Cs₂AlP₃O₁₀ [P2₁/c], temperature: 300 K by DFT-r2SCAN -> median MFP of heat-carrying phonons 6.2 nm, median velocity of the phonons responsible for heat conduction 1.6 km/s, median lifetime of the phonons responsible for heat conduction 4.4 ps
NaTa₃N₅ [Cmcm], valence-band holes by r2SCAN with spin–orbit coupling (remark: The undoped crystal's own electrons and holes change the coefficient by 10 μV/K or more up to 10²¹ per cm³ at 300 K, up to 10²¹ at 600 K and up to 10²¹ at 900 K, and the second set's often at heavier doping and lower temperature too. Those values hang on the overlap, and on giving electrons and holes the same relaxation time. r2SCAN can close a real gap. HSE06 gives these bands no gap) -> peak τ-scaled power factor σS²/τ at 300 K 0.41 ×10¹⁰ W/(m K² s), peak τ-scaled power factor σS²/τ at 600 K 0.96 ×10¹⁰ W/(m K² s), peak τ-scaled power factor σS²/τ at 900 K 0.85 ×10¹⁰ W/(m K² s)
Al₂SiTe [I4̄2d] by HSE06 with spin–orbit coupling -> intrinsic conductivity normalised by the relaxation time τ at 900 K 0.0010 ×10¹⁸ per Ω m s
SrZrV₂O₈ [P3̄m1], valence-band holes by r2SCAN with spin–orbit coupling -> Seebeck coefficient at 600 K and a carrier concentration of 1e+18 cm⁻³ 730 μV K⁻¹, Seebeck coefficient at 600 K and a carrier concentration of 1e+19 cm⁻³ 532 μV K⁻¹, Seebeck coefficient at 600 K and a carrier concentration of 1e+20 cm⁻³ 336 μV K⁻¹, Seebeck coefficient at 600 K and a carrier concentration of 1e+21 cm⁻³ 166 μV K⁻¹
Zn₄Se₃S [P4̄3m] by DFT-r2SCAN -> max. phonon frequency 308 cm⁻¹, highest long-wavelength LO phonon frequency ωLO 305 cm⁻¹, average phonon frequency 168 cm⁻¹, Debye characteristic temperature from the first moment of the phonon spectrum 322 K, largest phonon band gap 41 cm⁻¹, zero-point energy (ZPE) 31.2 meV atom⁻¹
Ba₂MgTeO₆ [Fm3̄m] by DFT-r2SCAN -> wavenumber of the most intense infrared band 276 cm⁻¹, IIR of the strongest band 2412 km/mol, total infrared intensity 6725 km/mol, highest polar LO phonon frequency 701 cm⁻¹
CaAlSiO₄F [C2/c], CB electrons by r2SCAN with spin–orbit coupling -> Seebeck coefficient at 300 K and a carrier concentration of 1e+18 cm⁻³ -404 μV K⁻¹, Seebeck coefficient at 300 K and a carrier concentration of 1e+19 cm⁻³ -213 μV K⁻¹, Seebeck coefficient at 300 K and a carrier concentration of 1e+20 cm⁻³ -69 μV K⁻¹
BaCu₂SiSeS₃ [P1] by DFT-r2SCAN (remark: signs depend on the cell's orientation) -> e11 coefficient 0.18 C/m2, e12 coefficient 0.07 C/m2, e13 coefficient 0.04 C/m2, e14 coefficient 0.09 C/m2, e15 coefficient 0.22 C/m2, e16 coefficient -0.02 C/m2